At the LDA level, ThAl2Pt (Cmcm) shows a computed band gap of 0.00 eV. As measured, Ag (Fm-3m) has a mean surface energy of 1.14 J/m² (crystal-vapour). At the EAM (force field) level, the (0001) facet of Ag (metallic silver) (R-3m) (4.9 Å film) shows a surface energy of 0.90 J/m2. According to PBE+D3, a 2D sheet of BiSbSeTe2 (C2/m) (1 layer) has a computed band gap of 0.81 eV. At the MACE-MPA-0 (machine-learned potential) level, K2BiAsSnS6 (P3) shows a volume of 27.7 Å³/atom. At the rev-vdW-DF2 level, a neutral Ga-on-Se antisite (site 1 of 2) in Ga4TeSe2S (P3m1) (32-atom cell) (remark: doubtful: the moment doesn't fit the electron count, so bands are partly filled on this k-mesh) shows a computed gap between filled and empty levels of 0.000 eV. At the PBE+D3 level, the (100) facet of CrB-type strontium monosilicide (4.8 Å film) shows a work function of 2.78 eV. At the r²SCAN level, the (11-20) facet of Si3C (P3m1) (6.7 Å film) shows a computed band gap of 0.36 eV. According to LDA, the (100) surface of Ga3As2Bi (I-4m2) (8.5 Å film) has a computed band gap of 0.19 eV. At the GGA-PBE level, the (100) facet of CuTiGe (Cmcm) (7.5 Å film) shows a density of states within about 0.2 eV of the Fermi level of 0.833 states/eV per atom. At the HSE level, the (010) surface of Mg3ZnO4 (C2/m) (7.6 Å film) shows an electron affinity of 2.92 eV. According to r2SCAN+rVV10, gallium at the silicon position (14-fold site) in TiTaSi4 (F222) (1 in 24) (remark: doubtful: it includes the strain energy of another functional's geometry) has a substitution energy of 0.28 eV. In the lab, SnO2 (tetragonal, P42/mnm) shows a formation enthalpy of -580.7 kJ/mol (298 K). At the SevenNet-l3i5+D3(BJ) (machine-learned potential) level, SnO2 (tin(IV) oxide) (P-3m1) shows a formation energy of -1.56 eV/atom. According to revPBE, the (010) facet of HfZrO4 (hafnium zirconate) (Pmmn) (7.1 Å film) has an ionization energy of 5.63 eV. At the vdW-DF-cx level, germanium at the boron position in cristobalite-like boron orthophosphate (1 in 5) (remark: doubtful: it includes the strain energy of another functional's geometry) shows a substitution energy of 4.77 eV. At the GGA-PBEsol level, Li8SiGeO8 (Amm2) shows a volume of 9.3 Å³/atom. At the GGA-PBEsol level, Fe3PdPt3Ni5 (Pmmm) shows a lattice constant a of 3.688 Å, a lattice constant b of 3.702 Å and a lattice constant c of 10.83 Å. At the mBJ level, a neutral phosphorus antisite on the aluminum site (4-fold site) in Al2NP (R3m) (28-atom cell) (remark: doubtful) shows a net spin moment of the cell of 0.100 μB and a largest spin moment on one atom of 0.004 μB. At the GGA-PBE level, a neutral carbon interstitial defect in TiPdGe (P31m) (27-atom cell) shows a density of states within about 0.4 eV of the Fermi level of 0.587 states/eV per atom. According to GGA-PBEsol, TiTaC (P3m1) has a density of states within about 0.2 eV of the Fermi level of 0.972 states/eV per atom and a mean Fermi velocity of 2.671 10⁵ m/s. According to LDA, the (101) facet of Bi2O2Se (bismuth oxyselenide) (I4/mmm) (11.0 Å film) has a mean distance to the nearest neighbour of 2.344 Å, a distance between the film's outermost nuclei of 9.547 Å and a shortest distance between two atoms of 2.149 Å. According to LDA, the (11-20) facet of CoAl (cobalt monoaluminide) (P-6m2) (5.4 Å film) (remark: doubtful: it includes the strain energy of another functional's geometry) has a surface energy of 2.44 J/m2. According to GGA-PBEsol, the (11-20) facet of InGaSb2 (P3m1) (8.9 Å film) has an ionization energy of 4.80 eV. At the HSE level, a (110) surface slab of ZnGeAs2 (zinc germanium diarsenide) (about 8 Å thick) shows a computed band gap of 0.94 eV. At the PBE+D3(BJ) level, a sheet of BiInSe2Te (R3m) (2 layers) (remark: doubtful) shows an electron affinity of 4.95 eV. According to GGA-PBEsol, the (001) facet of scheelite-type yttrium orthoarsenate (I4_1/a) (5.6 Å film) has a surface energy of 0.83 J/m2. According to LDA, a neutral oxygen interstitial defect in beta-trisilicon tetranitride (P6_3/m) (28-atom cell, Si-rich) (remark: doubtful: it includes the strain energy of another functional's geometry) has a formation energy of 0.78 eV. According to GGA-PBEsol, a neutral indium vacancy in BiInO3 (bismuth indate) (R32) (30-atom cell) (remark: doubtful) has a net spin moment of the cell of 0.125 μB and a largest spin moment on one atom of 0.021 μB. According to GGA-PBE, the (010) facet of RuCo5Ni (Cm) (6.3 Å film) has a work function of 4.53 eV. At the optB88-vdW level, gold at the palladium position in PdZnAl6 (Pmmm) (25% Au) shows a density of states within about 0.4 eV of the Fermi level of 0.337 states/eV per atom. According to B3LYP, arsenic at the silicon position (next to 3 Ge and 1 Si) in GeSi2 (P3m1) (1 in 16) has a computed widest gap near the Fermi level of 0.738 eV and a computed gap between filled and empty levels of 0.000 eV. According to MACE-MPA-0 (machine-learned potential), Co4Pd (Immm) has a lowest optical phonon at the zone centre (negative if imaginary) of 110.8 cm⁻¹. At the GGA-PBEsol level, a neutral aluminum antisite on the gallium site in ScGaAl2O6 (R3) (40-atom cell) shows a mean outward shift of the defect site's first shell of neighbours of -0.052 Å and a largest shift of a host atom of 0.065 Å.